Calculated properties

Within LAK on r2SCAN geometries, Zn2SnO4 (P4122), with 25% of Sn replaced by W (3.1 × 10^21 cm^-3) (non-SOC calculation, ordered array of neutral impurities, host at its undoped r2SCAN lattice constants) (remark: not checked against measurements; dopant states pin the Fermi level, so the carrier count is an estimate) is found to have a shift of the valence band edge on doping (aligned at the host's cores) of -0.028 eV, a spectral weight kept by the valence band edge of 96 %, a share of the valence band edge on W of 0.4 %, a spin splitting of the valence band edge (minority minus majority) of 0.026 eV, a shift of the conduction band edge on doping (aligned at the host's cores) of 0.275 eV and a spectral weight kept by the conduction band edge of 62 %.
a 2-atom Zn cluster on bare InP(110) (lowest form found, unreacted with the surface) was studied in r2SCAN+rVV10 (remark: this method missed its lab check), where its energy per atom relative to the bulk metal equals 0.65 eV and its binding energy per atom against free atoms (positive if bound) equals 1.03 eV.
the gas-phase ion-pair formation e⁻ + PdH(hfac) → Pd(hfac)⁺ + H⁻ + e⁻ (hfac: hexafluoroacetylacetonato) was studied in B2GP-PLYP-D3(BJ)//ωB97X-D3(BJ) (remark: not checked against measurements), where its thermochemical threshold energy at 0 K equals 10.43 eV.
The 24 Ga atoms in amorphous indium-gallium oxide (2:1 In:Ga) (quenched, defect-free, sample ID 6) was studied in HSE06 on r2SCAN geometries (remark: such values missed their lab check; a learned potential made the glass), where its mean size of the quadrupole coupling C_Q of ⁷¹Ga (over all) equals 17.3 MHz, its mean size of the quadrupole coupling C_Q of ⁷¹Ga (over the 11 bonded to 4 O) equals 19.1 MHz and its mean size of the quadrupole coupling C_Q of ⁷¹Ga (over the 12 bonded to 5 O) equals 15.8 MHz.
Within HSE06 on r2SCAN geometries, an In atom (bonded to 6 O at 2.13 to 2.32 Å) in a-In2O3 (quenched, defect-free, sample ID 6) (remark: such values missed their lab check, which had only other elements; a learned potential made the glass) is found to have a quadrupole coupling C_Q of ¹¹⁵In of 103 MHz.
A Zn atom (bonded to 4 O at 1.93 to 2.05 Å) in amorphous gallium-zinc oxide (1:1 Ga:Zn) (quenched, defect-free, sample ID 6) was studied in HSE06 on r2SCAN geometries (remark: such values missed their lab check; a learned potential made the glass), where its quadrupole coupling C_Q of ⁶⁷Zn equals 19.2 MHz.
C on O's site next to Y on Zr's site in HfZrO4 in Pc (polar orthorhombic phase, Hf and Zr in alternate (001) planes, charge 0, spin 1/2, on the O site with 2 Hf and 1 Zr at a mean 2.11 Å, about C1 symmetry, nucleus: Zr with 7 O at 2.00 to 2.27 Å and 1 C at 2.73 Å, 2.73 Å from the atom with the most spin) was studied in PBEsol on HSE06 geometries (remark: this charge is never the stable one; the isotropic part lacks core polarization), where its axial ⁹¹Zr hyperfine coupling b (A∥ = a + 2b) equals -1.03 MHz.
Within r2SCAN, S bound to the Nb vacancy in Al3Nb in I4/mmm, No. 139 (S in 8-fold Al coordination) (remark: not checked against measurements) is found to have a binding energy of interstitial S to the vacancy (positive if they attract, without zero-point energy) of 4.19 eV and a binding energy of interstitial S to the vacancy (positive if they attract, with zero-point energy) of 4.22 eV.